DFT results

| crystal | space group | case | functional | remark | result |
|---|---|---|---|---|---|
| La7Ni3 | P63mc | r2SCAN structure | LAK | - | ρ₀λ product along a (constant mean free path approximation) 37.6 ×10⁻¹⁶ Ω m²; ρ₀λ product along c (constant mean free path approximation) 24.9 ×10⁻¹⁶ Ω m²; resistivity-mean free path product ρλ in the constant-λ approximation (from the orientationally averaged conductivity) 32.1 ×10⁻¹⁶ Ω m² |
| hexagonal YPdPb intermetallic | P-62m | structure optimized with r2SCAN | HSE | - | ρ₀λ product along a (constant mean free path approximation) 58.2 ×10⁻¹⁶ Ω m²; ρ₀λ product along c (constant mean free path approximation) 13.0 ×10⁻¹⁶ Ω m²; resistivity-mean free path product ρλ in the constant-λ approximation (from the orientationally averaged conductivity) 27.0 ×10⁻¹⁶ Ω m² |
| β-zirconium monosilicide | Cmcm | - | TASK | not checked against measurements | ρ₀λ product along a (constant mean free path approximation) 26.3 ×10⁻¹⁶ Ω m²; ρ₀λ product along b (constant mean free path approximation) 24.3 ×10⁻¹⁶ Ω m²; ρ₀λ product along c (constant mean free path approximation) 20.9 ×10⁻¹⁶ Ω m²; product of bulk resistivity and electron mean free path, averaged over current directions, with constant mean free path 23.6 ×10⁻¹⁶ Ω m² |
| monoclinic SrCu2Sn2 intermetallic | C2/m | r2SCAN-relaxed structure, b < c < a | LAK | - | resistivity-mean free path product ρλ in the constant-λ approximation (from the orientationally averaged conductivity) 15.7 ×10⁻¹⁶ Ω m² |